{"compound": "InGaZnO₄ with an amorphous structure", "system": "In atom (bonded to 5 O at 2.09 to 2.24 Å), quenched structure 7, no defects", "method": "HSE06 on r²SCAN geometries", "remark": "such values missed their lab check, which had only other elements; a learned potential made the glass", "indium-115 quadrupolar coupling C_Q [MHz]": -165}
{"compound": "amorphous In-Ga-Zn oxide (In:Ga:Zn = 1:1:2)", "system": "In atom (bonded to 4 O; 3.81 Å from the defect) at an O vacancy (charge 0; the missing O was bonded to 2 Ga and 1 Zn; nearest metals Ga at 1.6 Å, Ga at 1.6 Å, Zn at 2.4 Å, Zn at 3.2 Å and Zn at 3.6 Å)", "method": "HSE06 on r²SCAN geometries", "remark": "such values missed their lab check, which had only other elements; a learned potential made the glass", "indium-115 quadrupolar coupling C_Q [MHz]": -196}
{"compound": "a-In-Zn-O (cation ratio In:Zn = 1:1)", "system": "In atom (bonded to 6 O; 2.85 Å from the defect) at interstitial H (charge -1; as H on metal; nearest metals In at 1.8 Å, In at 2.0 Å, In at 2.9 Å, In at 2.9 Å and In at 3.0 Å)", "method": "r2SCAN meta-GGA", "remark": "such values missed their lab check, which had only other elements; a learned potential made the glass; usually not the lowest form at this charge", "indium-115 quadrupolar coupling C_Q [MHz]": 253, "electric-field-gradient (EFG) asymmetry η": 0.51}
{"compound": "a-In-Ga-O (cation ratio In:Ga = 3:1)", "system": "In atom (neighbours O at 2.15, 2.17, 2.17, 2.19, 2.19 and 2.23 Å; nearest metal In at 3.19 Å; 2.63 Å from the defect) at interstitial H (charge +1; as a hydroxyl; nearest metals In at 2.6 Å, In at 2.6 Å, Ga at 2.8 Å, In at 2.8 Å and In at 3.2 Å)", "method": "LAK on r²SCAN geometries", "remark": "such values missed their lab check, which had only other elements; a learned potential made the glass; includes a lasting rearrangement of the glass", "indium-115 quadrupolar coupling C_Q [MHz]": 145, "electric-field-gradient (EFG) asymmetry η": 0.47}
{"compound": "amorphous In-Ga-Zn-O (In:Ga:Zn = 4:1:1)", "system": "In atom (bonded to 5 O at 2.07 to 2.37 Å), quenched structure 2, no defects", "method": "r²SCAN with semicore states", "remark": "such values missed their lab check, which had only other elements; a learned potential made the glass", "indium-115 quadrupolar coupling C_Q [MHz]": 252}
{"compound": "amorphous In-Ga-Zn-O (In:Ga:Zn = 2:1:1)", "system": "In atom (bonded to 6 O; 3.37 Å from the defect) at an O vacancy holding two H (charge 0; as two H on metals; the missing O was bonded to 2 In and 2 Zn; nearest metals Zn at 2.0 Å, In at 2.1 Å, In at 2.2 Å, Zn at 2.5 Å and Zn at 3.4 Å)", "method": "r2SCAN meta-GGA", "remark": "such values missed their lab check, which had only other elements; a learned potential made the glass", "indium-115 quadrupolar coupling C_Q [MHz]": 194, "electric-field-gradient (EFG) asymmetry η": 0.81}
{"compound": "In₂O₃ with an amorphous structure", "system": "In atom (bonded to 6 O; 2.88 Å from the defect) at interstitial H (charge +1; as a hydroxyl; nearest metals In at 2.9 Å, In at 2.9 Å, In at 2.9 Å, In at 3.1 Å and In at 3.1 Å)", "method": "r2SCAN meta-GGA", "remark": "such values missed their lab check, which had only other elements; a learned potential made the glass", "indium-115 quadrupolar coupling C_Q [MHz]": -201, "electric-field-gradient (EFG) asymmetry η": 0.85}
{"compound": "amorphous In-Ga-Zn-O (In:Ga:Zn = 3:1:2)", "system": "In atom (bonded to 6 O; 3.55 Å from the defect) at an O vacancy holding one H (charge -1; as H on metal; the missing O was bonded to 2 In, 1 Ga and 1 Zn; nearest metals Zn at 1.9 Å, Ga at 2.0 Å, In at 2.1 Å, In at 2.4 Å and Ga at 3.4 Å)", "method": "r2SCAN meta-GGA", "remark": "such values missed their lab check, which had only other elements; a learned potential made the glass; it may ionize in a larger cell; metals trap two of the electrons, and in HSE06 such forms are almost never as stable as charge +1", "indium-115 quadrupolar coupling C_Q [MHz]": 195, "electric-field-gradient (EFG) asymmetry η": 0.06}